Computed values

With r2SCAN, we obtain for Heusler YbAu2In an electrical resistivity due to phonon scattering at 300 K in the direction of highest conductivity, calculated with r²SCAN of 17.46 uOhm cm.

With r2SCAN, we obtain for LiNiSn in P6_3/mmc, No. 194 an electrical resistivity due to phonon scattering at 300 K in the direction of highest conductivity, calculated with r²SCAN of 10.15 uOhm cm, a ratio of the largest to the smallest principal resistivity calculated with r2SCAN of 1.26, a r2SCAN electron-phonon resistivity at 77 K in the Ziman approximation of 2.03 uOhm cm, a temperature coefficient of resistivity (TCR) due to electron-phonon scattering at 300 K, calculated with r2SCAN of 0.357 % per K, an electron transport lifetime τ_tr at 300 K (Drude model, r2SCAN) of 12.1 fs and a r2SCAN plasma frequency of 6.08 eV.

With r2SCAN, we obtain for titanium tin carbide MAX phase in P6_3/mmc, No. 194 an electrical resistivity due to phonon scattering at 300 K in the direction of highest conductivity, calculated with r²SCAN of 11.19 uOhm cm, a ratio of the largest to the smallest principal resistivity calculated with r2SCAN of 2.5, a r2SCAN electron-phonon resistivity at 77 K in the Ziman approximation of 1.40 uOhm cm, a temperature coefficient of resistivity (TCR) due to electron-phonon scattering at 300 K, calculated with r2SCAN of 0.42 % per K, an electron transport lifetime τ_tr at 300 K (Drude model, r2SCAN) of 16.3 fs and a r2SCAN plasma frequency of 4.63 eV.

Calculations on PdH in R3m with r2SCAN yield an electrical resistivity due to phonon scattering at 300 K in the direction of highest conductivity, calculated with r²SCAN of 28.88 uOhm cm, a ratio of the largest to the smallest principal resistivity calculated with r2SCAN of 1.03, a r2SCAN electron-phonon resistivity at 77 K in the Ziman approximation of 2.32 uOhm cm, a temperature coefficient of resistivity (TCR) due to electron-phonon scattering at 300 K, calculated with r2SCAN of 0.444 % per K, an electron transport lifetime τ_tr at 300 K (Drude model, r2SCAN) of 3.6 fs and a r2SCAN plasma frequency of 6.78 eV.

Calculations on lanthanum nickel borocarbide in I4/mmm, No. 139 with r2SCAN yield an electrical resistivity due to phonon scattering at 300 K in the direction of highest conductivity, calculated with r²SCAN of 14.63 uOhm cm, a ratio of the largest to the smallest principal resistivity calculated with r2SCAN of 1.68, a r2SCAN electron-phonon resistivity at 77 K in the Ziman approximation of 2.05 uOhm cm, a temperature coefficient of resistivity (TCR) due to electron-phonon scattering at 300 K of 0.41 % per K, an electron transport lifetime τ_tr at 300 K (Drude model, r2SCAN) of 13.8 fs and a r2SCAN plasma frequency of 4.59 eV.

With r2SCAN, we obtain for LaGa2 in P6/mmm, No. 191 an electrical resistivity due to phonon scattering at 300 K in the direction of highest conductivity, calculated with r²SCAN of 44.23 uOhm cm, a ratio of the largest to the smallest principal resistivity calculated with r2SCAN of 2.09, a r2SCAN electron-phonon resistivity at 77 K in the Ziman approximation of 11.33 uOhm cm, a temperature coefficient of resistivity (TCR) due to electron-phonon scattering at 300 K, calculated with r2SCAN of 0.34 % per K, an electron transport lifetime τ_tr at 300 K (Drude model, r2SCAN) of 6.2 fs and a r2SCAN plasma frequency of 3.84 eV.

With r2SCAN, we obtain for NiAl5 in I4/mcm, No. 140 an electrical resistivity due to phonon scattering at 300 K in the direction of highest conductivity, calculated with r²SCAN of 9.87 uOhm cm, a ratio of the largest to the smallest principal resistivity calculated with r2SCAN of 1.92, a phonon-limited electrical resistivity at 77 K from the Ziman formula of 1.54 uOhm cm, a temperature coefficient of resistivity (TCR) due to electron-phonon scattering at 300 K, calculated with r2SCAN of 0.396 % per K, an electron transport lifetime τ_tr at 300 K (Drude model, r2SCAN) of 16.7 fs and a r2SCAN plasma frequency of 4.50 eV.

Calculations on titanium monosilicide in Cmcm, No. 63 with r2SCAN yield an electrical resistivity due to phonon scattering at 300 K in the direction of highest conductivity, calculated with r²SCAN of 15.02 uOhm cm, a ratio of the largest to the smallest principal resistivity calculated with r2SCAN of 1.28, a r2SCAN electron-phonon resistivity at 77 K in the Ziman approximation of 1.30 uOhm cm, a temperature coefficient of resistivity (TCR) due to electron-phonon scattering at 300 K, calculated with r2SCAN of 0.42 % per K, an electron transport lifetime τ_tr at 300 K (Drude model, r2SCAN) of 30.5 fs and a r2SCAN plasma frequency of 3.07 eV.

Calculations on Sr2RhH2 in I4/mmm, No. 139 with r2SCAN yield an electrical resistivity due to phonon scattering at 300 K in the direction of highest conductivity, calculated with r²SCAN of 21.82 uOhm cm, a ratio of the largest to the smallest principal resistivity calculated with r2SCAN of 4.34, a r2SCAN electron-phonon resistivity at 77 K in the Ziman approximation of 5.89 uOhm cm, a temperature coefficient of resistivity (TCR) due to electron-phonon scattering at 300 K, calculated with r2SCAN of 0.372 % per K, an electron transport lifetime τ_tr at 300 K (Drude model, r2SCAN) of 19.0 fs and a r2SCAN plasma frequency of 2.96 eV.

Calculations on NbBeB in I4_1md, No. 109 with r2SCAN yield an electrical resistivity due to phonon scattering at 300 K in the direction of highest conductivity, calculated with r²SCAN of 10.38 uOhm cm.

Calculations on ScIr2Al in Fm-3m, No. 225 with r2SCAN yield an electrical resistivity due to phonon scattering at 300 K in the direction of highest conductivity, calculated with r²SCAN of 8.40 uOhm cm, a ratio of the largest to the smallest principal resistivity calculated with r2SCAN of 1, a phonon-limited electrical resistivity at 77 K from the Ziman formula of 1.15 uOhm cm, a temperature coefficient of resistivity (TCR) due to electron-phonon scattering at 300 K, calculated with r2SCAN of 0.39 % per K, an electron transport lifetime τ_tr at 300 K (Drude model, r2SCAN) of 232.5 fs and a r2SCAN plasma frequency of 1.58 eV.

Calculations on Ni2B in Fm-3m with r2SCAN yield an electrical resistivity due to phonon scattering at 300 K in the direction of highest conductivity, calculated with r²SCAN of 5.72 uOhm cm, a ratio of the largest to the smallest principal resistivity calculated with r2SCAN of 1, a r2SCAN electron-phonon resistivity at 77 K in the Ziman approximation of 0.69 uOhm cm, a temperature coefficient of resistivity (TCR) due to electron-phonon scattering at 300 K, calculated with r2SCAN of 0.40 % per K, a τ_Drude(300 K) of 21.8 fs and a r2SCAN plasma frequency of 6.26 eV.